Relaxed structures from a DFT study of Sb on As's site at the Ga core of the perfect 60° dislocation in GaAs (F-43m)

They can include metastable forms and reference structures, such as a clean host or a free molecule. Learned potentials proposed many of the starting structures, and made any amorphous part.

The defect in the dipole's cell (As287Ga288Sb), relaxed in r2SCAN:
576
Lattice="18.9511 -19.7375 -0.8986 22.6495 19.7375 0.508 0 0 16.0337" pbc="T T T"
As 24.821 -0.432 -0.228
As 23.012 -3.71 0.011
Ga 18.336 -2.881 -0.002
Ga 25.315 -2.869 0.013
Ga 23.18 -6.173 0.141
As 16.101 -3.755 0.086
As 20.648 -16.859 0.212
Ga 23.027 -16.026 0.208
As 23.19 -13.559 0.237
As 25.605 -10.277 0.231
Ga 20.928 -9.453 0.223
As 20.874 -6.993 0.163
As 27.955 -6.922 0.207
Ga 16.268 -6.195 0.224
As 30.307 -3.433 0.21
Ga 16.124 -16.032 0.272
As 16.276 -13.578 0.329
Ga 25.554 -12.768 0.252
Ga 18.581 -12.74 0.267
As 18.624 -10.284 0.268
Ga 27.951 -9.444 0.271
Ga 30.298 -5.997 0.276
Ga 14.07 -9.478 0.388
As 14.012 -7.057 0.392
Ga 11.646 -3.017 0.42
As 11.14 -0.642 0.391
As 11.785 -10.286 0.513
Ga 9.475 -6.368 0.623
Ga 32.805 -2.686 0.599
As 7.162 -7.046 0.727
As 9.472 -3.986 0.747
As 40.435 -0.433 0.666
Ga 35.914 0.451 0.704
As 33.488 -0.283 0.763
As 36.459 2.875 0.842
Ga 5.174 -2.855 0.878
Ga 32.135 3.975 1.009
Ga 34.444 7.046 0.963
As 5.712 -0.439 1.075
Ga 8.138 0.329 1.07
Ga 1.204 0.443 1.051
As 8.823 2.742 1.139
As 29.901 3.11 1.144
As 32.13 6.363 1.061
As 11.314 5.996 1.25
Ga 27.561 7.078 1.242
Ga 29.813 10.285 1.166
Ga 11.356 3.445 1.264
Ga 13.65 6.915 1.327
As 13.656 9.435 1.276
As 27.522 9.498 1.259
Ga 25.333 13.59 1.342
Ga 25.443 3.745 1.413
As 18.405 6.147 1.408
As 25.313 6.19 1.354
Ga 20.71 6.98 1.404
As 20.669 9.442 1.377
Ga 16.009 10.243 1.363
Ga 22.973 10.282 1.352
As 16.072 12.722 1.371
As 23.029 12.738 1.382
Ga 18.427 13.553 1.396
As 25.508 16.042 1.422
As 14.445 -0.546 1.541
As 16.252 2.831 1.461
As 23.209 2.86 1.504
Ga 18.554 3.682 1.491
As 18.656 16.02 1.475
Ga 21.021 16.864 1.48
As 21.362 -0.442 1.749
Ga 16.674 0.383 1.666
Ga 23.617 0.422 1.732
As 28.271 -0.354 1.776
As 19.518 -3.718 2.024
Ga 21.792 -2.882 1.986
As 26.585 -3.659 2.068
Ga 14.933 -2.93 2.072
Ga 28.92 -2.772 2.133
Ga 30.265 0.908 2.083
Ga 19.539 -16.021 2.224
Ga 22.04 -12.734 2.242
As 22.092 -10.269 2.23
Ga 24.422 -9.455 2.225
As 17.421 -7.013 2.229
As 24.386 -6.979 2.162
Ga 19.699 -6.172 2.159
Ga 26.712 -6.139 2.187
As 17.202 -16.88 2.261
As 19.71 -13.563 2.264
Ga 15.182 -12.725 2.348
As 29.118 -10.32 2.294
Ga 17.484 -9.459 2.277
As 31.474 -6.89 2.309
As 15.2 -10.292 2.377
Ga 12.871 -6.263 2.414
As 12.751 -3.851 2.403
Ga 10.639 -9.518 2.54
Ga 33.85 -6.123 2.453
As 34.012 -3.633 2.534
As 10.614 -7.121 2.6
Ga 36.456 -2.857 2.57
As 36.975 -0.428 2.691
Ga 39.359 0.424 2.679
Ga 6.074 -6.204 2.756
Ga 8.464 -3.093 2.794
Ga 32.568 0.763 2.807
As 6.162 -3.774 2.857
Ga 35.464 3.797 2.867
As 35.54 6.218 2.947
As 2.277 -0.413 3.049
As 33.168 3.111 2.991
As 9.053 -0.727 3.097
Ga 4.654 0.437 3.078
As 5.207 2.864 3.108
Ga 7.654 3.619 3.138
Ga 30.995 7.121 3.089
As 30.964 9.522 3.147
Ga 28.76 3.907 3.166
As 7.76 6.111 3.162
As 28.717 6.314 3.228
Ga 10.139 6.887 3.233
As 12.667 2.702 3.306
As 24.112 9.457 3.348
Ga 12.487 10.314 3.258
Ga 26.393 10.308 3.279
As 26.426 12.744 3.329
Ga 13.144 0.231 3.422
As 26.596 2.917 3.423
Ga 14.987 3.631 3.423
As 14.879 6.117 3.355
As 21.882 6.159 3.413
Ga 17.209 6.953 3.403
Ga 24.16 7.009 3.362
As 17.186 9.426 3.372
Ga 19.51 10.261 3.383
As 19.573 12.728 3.4
Ga 21.904 13.564 3.397
Ga 24.446 16.891 3.446
As 19.765 2.855 3.52
Ga 22.038 3.703 3.493
As 22.115 16.021 3.47
As 17.898 -0.448 3.718
Ga 20.157 0.409 3.712
Ga 27.039 0.501 3.726
As 24.82 -0.432 3.78
As 23.008 -3.71 4.022
Ga 18.335 -2.881 4.006
Ga 25.31 -2.869 4.027
Ga 23.179 -6.173 4.15
As 16.1 -3.755 4.095
As 20.647 -16.859 4.22
Ga 23.027 -16.025 4.216
As 23.19 -13.558 4.245
As 25.607 -10.275 4.239
Ga 20.927 -9.453 4.232
As 20.873 -6.993 4.172
As 27.957 -6.92 4.215
Ga 16.268 -6.194 4.233
As 30.332 -3.432 4.198
Ga 16.124 -16.033 4.279
As 16.276 -13.579 4.337
Ga 25.555 -12.767 4.26
Ga 18.581 -12.74 4.276
As 18.624 -10.285 4.276
Ga 27.953 -9.44 4.279
Ga 30.298 -5.989 4.281
Ga 14.07 -9.477 4.397
As 14.012 -7.056 4.401
Ga 11.647 -3.017 4.428
As 11.14 -0.642 4.399
As 11.785 -10.283 4.522
Ga 32.879 -2.734 4.521
Ga 9.476 -6.368 4.631
As 7.162 -7.045 4.735
As 40.431 -0.435 4.675
Ga 35.915 0.449 4.707
As 9.474 -3.986 4.755
As 33.503 -0.309 4.752
As 36.461 2.872 4.849
Ga 5.177 -2.855 4.888
Ga 32.133 3.987 5.025
Ga 34.444 7.05 4.972
As 5.714 -0.439 5.084
Ga 8.139 0.33 5.078
Ga 1.202 0.443 5.058
As 8.824 2.743 5.147
As 32.128 6.373 5.073
As 29.9 3.118 5.155
Ga 27.561 7.079 5.249
Ga 29.813 10.286 5.173
Ga 11.358 3.448 5.272
As 11.316 6 5.258
Ga 13.652 6.92 5.335
As 13.658 9.443 5.284
As 27.522 9.498 5.266
Ga 25.443 3.745 5.421
As 18.408 6.144 5.419
As 25.313 6.19 5.362
Ga 20.711 6.98 5.413
As 20.671 9.442 5.386
Ga 16.003 10.269 5.358
Ga 22.975 10.281 5.362
As 23.03 12.737 5.391
As 16.064 12.759 5.362
Ga 18.425 13.557 5.406
Ga 25.334 13.59 5.351
As 25.512 16.041 5.433
As 16.252 2.831 5.47
As 23.209 2.861 5.512
Ga 18.555 3.68 5.501
As 18.625 16.022 5.467
Ga 21.002 16.865 5.476
As 14.446 -0.546 5.55
Ga 16.674 0.383 5.675
Ga 23.616 0.422 5.74
As 21.362 -0.442 5.757
As 28.273 -0.354 5.781
As 19.516 -3.718 6.033
Ga 21.789 -2.883 5.994
As 26.6 -3.655 6.07
Ga 14.934 -2.93 6.081
Ga 28.945 -2.769 6.129
Ga 30.269 0.91 6.075
Ga 19.539 -16.022 6.232
As 22.093 -10.269 6.238
Ga 24.423 -9.454 6.233
As 17.421 -7.014 6.237
As 24.388 -6.978 6.169
Ga 19.698 -6.172 6.168
Ga 26.714 -6.136 6.194
As 17.202 -16.881 6.269
As 19.711 -13.563 6.272
Ga 22.041 -12.734 6.25
As 29.119 -10.319 6.302
Ga 17.484 -9.459 6.286
As 31.476 -6.886 6.315
Ga 15.182 -12.726 6.356
As 15.2 -10.293 6.385
Ga 12.871 -6.262 6.423
As 12.751 -3.85 6.412
Ga 10.639 -9.516 6.549
Ga 33.855 -6.122 6.462
As 34.02 -3.636 6.515
As 10.615 -7.119 6.609
Ga 36.458 -2.86 6.58
As 36.973 -0.429 6.698
Ga 39.356 0.423 6.688
Ga 6.076 -6.205 6.764
Ga 8.467 -3.093 6.802
Ga 32.572 0.741 6.798
As 6.166 -3.775 6.865
Ga 35.463 3.795 6.873
As 33.17 3.096 6.992
As 35.54 6.216 6.954
As 9.055 -0.726 7.105
As 2.275 -0.414 7.056
Ga 4.653 0.437 7.086
As 5.207 2.865 7.117
Ga 7.655 3.62 7.146
Ga 30.991 7.13 7.098
Ga 28.756 3.912 7.174
As 7.761 6.112 7.17
As 28.715 6.318 7.236
Ga 10.14 6.889 7.241
As 30.963 9.528 7.156
As 12.668 2.703 7.314
Ga 12.488 10.319 7.266
Ga 26.395 10.307 7.288
As 26.428 12.742 7.337
Ga 13.144 0.232 7.431
As 26.595 2.918 7.431
Ga 14.988 3.633 7.431
As 14.879 6.12 7.362
As 21.883 6.159 7.421
Ga 17.207 6.963 7.406
Ga 24.161 7.008 7.37
As 17.18 9.441 7.37
As 24.114 9.456 7.357
Ga 19.509 10.263 7.389
As 19.572 12.729 7.408
Ga 21.902 13.565 7.404
Ga 24.437 16.891 7.45
As 19.767 2.853 7.529
Ga 22.038 3.703 7.501
As 22.101 16.023 7.47
As 17.898 -0.448 7.727
Ga 20.158 0.407 7.721
Ga 27.04 0.502 7.731
As 24.82 -0.431 7.787
As 23.01 -3.71 8.027
Ga 18.335 -2.881 8.016
Ga 25.312 -2.869 8.027
As 16.1 -3.755 8.103
As 20.647 -16.859 8.228
Ga 23.027 -16.025 8.224
As 25.607 -10.275 8.247
Ga 20.928 -9.453 8.24
As 20.873 -6.993 8.18
As 27.957 -6.92 8.222
Ga 16.269 -6.194 8.241
Ga 23.179 -6.173 8.157
As 30.332 -3.431 8.203
Ga 16.124 -16.033 8.287
As 16.276 -13.579 8.345
As 23.19 -13.558 8.254
Ga 25.555 -12.767 8.269
Ga 18.581 -12.74 8.284
As 18.624 -10.285 8.285
Ga 27.953 -9.441 8.286
Ga 30.297 -5.989 8.286
Ga 14.07 -9.477 8.405
As 14.012 -7.056 8.409
Ga 11.647 -3.016 8.438
As 11.141 -0.641 8.409
As 11.785 -10.283 8.53
Ga 32.88 -2.733 8.497
Ga 9.476 -6.367 8.64
As 7.162 -7.045 8.745
As 40.43 -0.435 8.683
Ga 35.913 0.449 8.712
As 9.474 -3.985 8.765
As 33.501 -0.309 8.757
Ga 5.177 -2.855 8.893
As 36.461 2.872 8.856
Ga 32.132 3.987 9.021
Ga 34.444 7.05 8.979
As 5.714 -0.439 9.091
Ga 8.14 0.33 9.086
Ga 1.202 0.443 9.066
As 32.128 6.373 9.077
As 8.824 2.743 9.156
As 29.899 3.12 9.159
Ga 29.813 10.286 9.184
Ga 11.358 3.448 9.28
As 11.316 6 9.266
Ga 13.652 6.92 9.343
Ga 27.561 7.079 9.259
As 13.658 9.443 9.291
As 27.522 9.499 9.277
Ga 25.443 3.745 9.43
As 18.408 6.144 9.421
As 25.313 6.19 9.371
Ga 20.711 6.98 9.42
As 20.671 9.442 9.393
Ga 16.003 10.268 9.365
Ga 22.975 10.281 9.368
As 23.03 12.737 9.397
As 16.064 12.759 9.372
Ga 18.425 13.557 9.415
Ga 25.334 13.589 9.358
As 25.513 16.041 9.435
As 16.252 2.831 9.478
As 23.21 2.86 9.521
Ga 18.555 3.68 9.506
As 18.625 16.022 9.478
Ga 21.001 16.865 9.485
As 14.446 -0.546 9.558
Ga 16.674 0.383 9.683
Ga 23.617 0.422 9.748
As 21.363 -0.443 9.766
As 28.27 -0.351 9.786
As 19.519 -3.718 10.041
Ga 21.793 -2.883 10.002
As 26.59 -3.658 10.073
Ga 14.933 -2.93 10.09
Ga 28.926 -2.768 10.124
Ga 30.267 0.911 10.075
Ga 19.539 -16.021 10.241
As 22.093 -10.269 10.246
Ga 24.422 -9.455 10.241
As 17.422 -7.013 10.245
As 24.386 -6.979 10.177
Ga 19.699 -6.172 10.176
Ga 26.712 -6.138 10.2
As 17.202 -16.88 10.278
As 19.71 -13.563 10.28
Ga 22.04 -12.734 10.258
As 29.117 -10.321 10.31
Ga 17.485 -9.458 10.294
As 31.475 -6.89 10.32
Ga 15.183 -12.725 10.364
As 15.2 -10.291 10.393
Ga 12.871 -6.263 10.432
As 12.751 -3.851 10.421
Ga 33.85 -6.122 10.47
As 34.012 -3.632 10.496
Ga 10.64 -9.517 10.558
As 10.614 -7.12 10.617
Ga 36.457 -2.857 10.59
As 36.973 -0.427 10.704
Ga 39.358 0.424 10.697
Ga 6.075 -6.204 10.773
Ga 8.464 -3.093 10.811
Ga 32.571 0.764 10.794
As 6.162 -3.774 10.874
Ga 35.464 3.799 10.878
As 33.169 3.113 10.992
As 35.541 6.22 10.961
As 9.053 -0.727 11.114
As 2.277 -0.413 11.063
Ga 4.654 0.437 11.094
As 5.207 2.864 11.124
Ga 30.995 7.122 11.108
Ga 7.654 3.619 11.155
Ga 28.759 3.909 11.183
As 7.76 6.111 11.178
As 28.717 6.316 11.245
Ga 10.139 6.887 11.25
As 30.964 9.523 11.165
As 12.667 2.701 11.322
Ga 12.487 10.314 11.275
Ga 26.393 10.308 11.297
As 26.426 12.743 11.346
Ga 13.144 0.23 11.439
As 26.596 2.918 11.44
Ga 14.987 3.631 11.438
As 14.879 6.117 11.37
As 21.882 6.159 11.429
Ga 17.209 6.953 11.41
Ga 24.16 7.008 11.379
As 17.185 9.427 11.369
As 24.112 9.457 11.366
Ga 19.51 10.261 11.397
As 19.573 12.728 11.415
Ga 21.904 13.563 11.411
As 19.766 2.855 11.537
Ga 22.038 3.703 11.509
As 22.117 16.021 11.469
Ga 24.447 16.891 11.453
As 17.898 -0.448 11.735
Ga 20.158 0.409 11.729
Ga 27.04 0.502 11.74
As 24.821 -0.432 11.796
As 23.013 -3.709 12.037
Ga 18.336 -2.881 12.023
Ga 25.317 -2.869 12.038
As 16.101 -3.755 12.112
As 20.648 -16.859 12.236
Ga 23.027 -16.026 12.232
Ga 20.928 -9.453 12.248
As 20.874 -6.992 12.189
As 27.953 -6.923 12.23
Ga 16.269 -6.195 12.25
Ga 23.18 -6.173 12.166
As 30.297 -3.434 12.192
Ga 16.123 -16.033 12.294
As 23.19 -13.559 12.262
Ga 25.554 -12.768 12.277
Ga 18.581 -12.74 12.292
As 18.624 -10.285 12.293
As 25.605 -10.277 12.255
Ga 27.951 -9.445 12.295
Ga 30.296 -6.001 12.291
As 16.276 -13.578 12.353
Ga 14.07 -9.478 12.413
As 14.012 -7.056 12.418
Ga 11.646 -3.017 12.446
Ga 32.792 -2.699 12.418
As 11.14 -0.642 12.417
As 11.786 -10.285 12.539
Ga 9.475 -6.368 12.649
As 40.435 -0.433 12.691
As 33.489 -0.298 12.746
Ga 35.91 0.449 12.715
As 7.162 -7.046 12.753
As 9.473 -3.986 12.773
Ga 5.174 -2.855 12.904
As 36.459 2.873 12.862
Ga 32.137 3.978 13.036
Ga 34.445 7.048 12.988
As 5.712 -0.439 13.1
Ga 8.137 0.329 13.095
Ga 1.204 0.443 13.073
As 32.13 6.366 13.088
As 8.822 2.742 13.164
As 29.902 3.116 13.17
Ga 29.813 10.285 13.192
Ga 11.356 3.445 13.288
As 11.314 5.996 13.274
Ga 27.561 7.078 13.267
As 13.656 9.435 13.299
As 27.522 9.498 13.285
Ga 25.443 3.745 13.439
As 18.406 6.147 13.432
As 25.313 6.19 13.379
Ga 13.65 6.915 13.35
Ga 20.71 6.98 13.428
As 20.669 9.442 13.402
Ga 16.008 10.245 13.361
Ga 22.973 10.281 13.378
As 16.073 12.725 13.362
As 23.029 12.738 13.407
Ga 18.429 13.554 13.425
Ga 25.333 13.59 13.367
As 25.508 16.042 13.446
As 16.252 2.831 13.486
As 23.21 2.86 13.529
Ga 18.554 3.682 13.516
As 18.659 16.021 13.47
Ga 21.024 16.864 13.48
As 14.446 -0.546 13.567
Ga 16.674 0.383 13.691
As 21.363 -0.442 13.774
As 28.27 -0.35 13.799
Ga 23.618 0.421 13.757
As 19.519 -3.718 14.05
Ga 21.793 -2.883 14.011
As 26.6 -3.656 14.088
Ga 14.933 -2.93 14.098
Ga 28.941 -2.76 14.149
Ga 30.265 0.911 14.095
Ga 19.543 -16.018 14.249
Ga 24.423 -9.454 14.25
As 24.388 -6.977 14.186
Ga 19.699 -6.172 14.185
Ga 26.714 -6.137 14.211
As 17.207 -16.87 14.286
As 19.712 -13.561 14.289
Ga 22.042 -12.733 14.267
As 22.094 -10.268 14.255
As 29.107 -10.335 14.319
Ga 17.484 -9.459 14.302
As 17.421 -7.014 14.254
As 31.452 -6.924 14.332
Ga 15.182 -12.727 14.373
As 15.2 -10.293 14.402
Ga 12.871 -6.263 14.44
As 12.751 -3.851 14.429
Ga 33.845 -6.257 14.478
Sb 34.014 -3.637 14.531
Ga 10.639 -9.518 14.566
As 10.614 -7.12 14.625
Ga 36.571 -2.818 14.597
As 36.994 -0.392 14.714
Ga 39.37 0.439 14.705
Ga 6.074 -6.205 14.781
Ga 8.464 -3.094 14.819
Ga 32.567 0.734 14.812
As 6.162 -3.774 14.882
Ga 35.462 3.793 14.889
As 33.171 3.09 15.007
As 35.54 6.215 14.971
As 9.053 -0.727 15.122
As 2.275 -0.414 15.073
Ga 4.652 0.436 15.103
As 5.205 2.863 15.133
Ga 30.995 7.122 15.115
Ga 7.652 3.616 15.163
Ga 28.76 3.908 15.193
As 7.756 6.106 15.187
As 30.964 9.522 15.173
As 12.667 2.701 15.331
As 28.717 6.315 15.254
Ga 10.134 6.878 15.258
Ga 12.472 10.292 15.283
Ga 26.393 10.308 15.305
Ga 13.144 0.23 15.447
As 26.596 2.917 15.449
Ga 14.987 3.631 15.447
As 14.878 6.117 15.379
As 21.882 6.159 15.438
Ga 17.207 6.959 15.423
Ga 24.16 7.008 15.387
As 17.179 9.435 15.387
As 24.112 9.457 15.374
Ga 19.507 10.259 15.406
As 19.575 12.726 15.425
As 26.426 12.743 15.355
Ga 21.904 13.566 15.421
As 19.765 2.855 15.545
Ga 22.038 3.703 15.518
As 22.105 16.024 15.487
Ga 24.439 16.89 15.467
As 17.898 -0.448 15.744
Ga 20.158 0.409 15.737
Ga 27.04 0.502 15.753
